Pb adatom on a free-standing 1T-ZrS₂ monolayer with a nearest-neighbour S divacancy across the layer, one vacancy in the top and one in the bottom face, adatom at its binding site by r2SCAN+rVV10 (remark: the spin state depends on the k-mesh) -> μ_Pb (Hirshfeld) 0.01 μ_B, spin moment of the whole cell (N↑ − N↓) 4 μ_B